Calculated properties

| Crystal | Space group | System | Functional | Remark | Result |
|---|---|---|---|---|---|
| Al2PAs | R3m | neutral Al vacancy (next to 1 As and 3 P), 28-atom cell | r²SCAN | - | mean outward displacement of first-shell atoms from the defect site 0.060 angstrom; maximum host-atom displacement 0.185 angstrom |
| NbW₃Se₈ | Pmm2 | neutral Nb antisite on the W site (NbW) (site 1 of 3), simulation box of 24 atoms | r2SCAN+D3(BJ) | - | mean outward displacement of first-shell atoms from the defect site 0.038 angstrom; maximum host-atom displacement 0.082 angstrom |
| ordered Ga₀.₅Al₀.₅P | P3m1 | neutral P-site vacancy (VP) (next to 1 Al and 3 Ga), simulation box of 36 atoms | r²SCAN | - | mean outward displacement of first-shell atoms from the defect site -0.155 angstrom; maximum host-atom displacement 0.195 angstrom |
| CaMn₂Sb₂ | P-3m1 | neutral Sb-site vacancy (VSb), biaxially strained by -2.4% in the (0001) plane (ordered-cell indices), supercell of 30 atoms | PBEsol | - | mean outward displacement of first-shell atoms from the defect site -0.414 angstrom; maximum host-atom displacement 0.480 angstrom |
| pyrite-type AuSb₂ | - | neutral Sb-site vacancy (VSb), simulation box of 24 atoms | PBE | - | mean outward displacement of first-shell atoms from the defect site -0.100 angstrom; maximum host-atom displacement 0.451 angstrom |
| CdZn₂Te₃ | P3m1 | neutral Zn-site vacancy (VZn) (site 2 of 2), simulation box of 24 atoms | PBE | - | mean outward displacement of first-shell atoms from the defect site -0.126 angstrom; maximum host-atom displacement 0.322 angstrom |
| TiSe | Pnma | neutral Ti-site vacancy (VTi), simulation box of 32 atoms | PBE | - | mean outward displacement of first-shell atoms from the defect site 0.010 angstrom; maximum host-atom displacement 0.159 angstrom |
| SnSi₂Ge₃ | P3m1 | neutral Si-site vacancy (VSi) (site 2 of 4), simulation box of 48 atoms | r²SCAN | - | mean outward displacement of first-shell atoms from the defect site -0.569 angstrom; maximum host-atom displacement 2.099 angstrom |
| thortveitite-type In₂Si₂O₇ | - | neutral Si antisite on the In site (SiIn), simulation box of 33 atoms | PBE | - | mean outward displacement of first-shell atoms from the defect site -0.367 angstrom; maximum host-atom displacement 0.724 angstrom |
| 2H-WSe₂ | - | neutral W antisite on the Se site (WSe), simulation box of 24 atoms | rev-vdW-DF2 | - | mean outward displacement of first-shell atoms from the defect site -0.113 angstrom; maximum host-atom displacement 0.113 angstrom |
| Ta3SiC4 | P-43m | neutral Si vacancy, 32-atom cell | PBEsol | - | mean outward displacement of first-shell atoms from the defect site 0.304 angstrom; maximum host-atom displacement 0.304 angstrom |
| TiSnSe₂Te₂ | Pm | neutral Sn antisite on the Ti site (SnTi), simulation box of 24 atoms | r2SCAN+D3(BJ) | - | mean outward displacement of first-shell atoms from the defect site 0.138 angstrom; maximum host-atom displacement 0.208 angstrom |
| Zn4TeSe3 | P-43m | neutral Zn-on-Se antisite, 32-atom cell | PBE | doubtful: the result may have an error that comes from the set-up or the analysis | mean outward displacement of first-shell atoms from the defect site -0.069 angstrom |
| In2Ga2Se3Te | P3m1 | neutral In-on-Te antisite, 32-atom cell | PBE+D3(BJ) | - | mean outward displacement of first-shell atoms from the defect site -0.254 angstrom; maximum host-atom displacement 0.318 angstrom |
| TaMoS₂Te₂ | P-6m2 | neutral Te antisite on the Ta site (TeTa), simulation box of 24 atoms | PBE+D3(BJ) | - | mean outward displacement of first-shell atoms from the defect site 0.149 angstrom; maximum host-atom displacement 0.152 angstrom |
| ordered In₀.₈Al₀.₂P | Cm | neutral P-site vacancy (VP) (site 2 of 5), simulation box of 30 atoms | r²SCAN | - | mean outward displacement of first-shell atoms from the defect site -0.274 angstrom; maximum host-atom displacement 0.478 angstrom |